DFT results

compound  case  method  remark  barrier height per unit area along the sliding path [meV/Å²]  τ_max for interlayer sliding [MPa]  C11 (2D, monolayer) [N/m]  C12 (2D, monolayer) [N/m]
a bilayer of HfSSe (Se-Hf-S from the bottom) on HfSSe (S-Hf-Se from the bottom) sliding from AbC AcB to AbC BaC stacking  sites lettered from the bottom, anions in capitals  r2SCAN+rVV10  not checked against measurements  1.093  258  84.5  15.9